Simulation summary

crystal & symmetry & case & functional & remark & result & experiment \\
\hline
Rb6In2NHS5 & P1 & - & r²SCAN+rVV10 & - & total magnetic moment per atom 0.00 μB/atom & - \\
Ni2SnY2 (112) & Immm & - & r2SCAN meta-GGA & on (112), next to Ni and Y & r²SCAN co-adsorption energy of adjacent CH4 fragments -0.22 eV & - \\
CaLu5Sc5SiO18 & Cm & - & r²SCAN0 & - & computed minimum direct band gap 5.95 eV; density 6.42 g/cm3; energy above the convex hull of competing phases 113 meV per atom & - \\
LiGa2Al3O8 & P4332 & neutral O vacancy & r2SCAN meta-GGA & - & change in net magnetic moment per vacancy 0.00 μ_B & - \\
AuLiO2 & C2/m & - & r2SCAN meta-GGA & - & density 8.68 g/cm3; energy above the convex hull of competing phases 83 meV per atom; cohesive energy (E_coh) 3.58 eV per atom & - \\
ClLuSe & Pmmn & - & r2SCAN meta-GGA & - & ε_elec from r2SCAN 4.58 & - \\
AuLaO & P4/nmm & - & r2SCAN meta-GGA & - & modulus of elasticity in shear 15 GPa; modulus of elasticity in tension 43 GPa & - \\
MnO12P3Ta & R-3 & - & r²SCAN+U & - & density 3.93 g/cm3; energy above the convex hull of competing phases -3 meV per atom & - \\
Al4BeS13Si2Tl4 & I-4c2 & - & r2SCAN meta-GGA & - & formation energy per atom -0.98 eV per atom & - \\
ilmenite-type MnNiO3 (0001) & R-3 & sites: 1 & RPA, on RPBE's structures & - & OH adsorption energy (RPA) 0.87 eV & - \\
C3Ga2Ge4Ti4V2 (001) & C2 & - & r2SCAN meta-GGA & - & surface energy per unit area 0.34 J m⁻² & - \\
MnO7V2 & Pa-3 & - & r²SCAN+U & - & computed minimum direct band gap 1.77 eV & - \\
LuMnB2 & Pnma & - & r2SCAN meta-GGA & - & modulus of elasticity in shear 133 GPa; modulus of elasticity in tension 300 GPa & - \\
Mg3N2 & Amm2 & - & r2SCAN meta-GGA & - & density 2.37 g/cm3; cohesive energy (E_coh) 3.72 eV per atom & Mg3N2 (Ia-3): density = 2.712 g/cm³ (298 K), cohesive energy = 439.58 kcal/mol, or 3.8124 eV per atom (0 K) \\
Mo2O8Rb3 & C2/m & - & r²SCAN+U & - & formation energy per atom -2.00 eV per atom & - \\
Ba3O8Ta2 (01-15) & R-3m & - & r2SCAN meta-GGA & - & ionization energy 6.18 eV & - \\
Cs10Ag5MnTa4Te20 & Fdd2 & - & r²SCAN+rVV10 & the magnetic order is undecided & largest local moment 3.92 μ_B; magnetic polarization J 0.03 T; E(lowest non-FM order) − E(FM) 0.0 meV per magnetic atom & - \\
B2O5Sn & P2_1/c & - & r2SCAN meta-GGA & - & total magnetic moment per atom 0.00 μB/atom & - \\
HfTa2N4 & Cmcm & (130) surface & r2SCAN meta-GGA & - & surface energy per unit area 1.65 J m⁻² & - \\
Rb2Ba5F12 & R-3m & - & HSE06 hybrid DFT & - & computed electronic band gap 7.24 eV & - \\
Cs2BeSiTe4 & C2 & - & HSE06 hybrid DFT & - & computed minimum direct band gap 2.43 eV; computed energy gap including spin-orbit interaction 2.16 eV & - \\
Bi3SeS3 & P21/m & - & r²SCAN+rVV10 & - & formation energy per atom -0.31 eV per atom & - \\
B72Mg35Pr & P6/mmm & - & r2SCAN meta-GGA & 4f moments left out & total magnetic moment per atom 0.00 μB/atom & - \\
Al2CmN3 & Cmc2_1 & - & r2SCAN meta-GGA & - & density 7.45 g/cm3; energy above the convex hull of competing phases 81 meV per atom; cohesive energy (E_coh) 5.75 eV per atom & - \\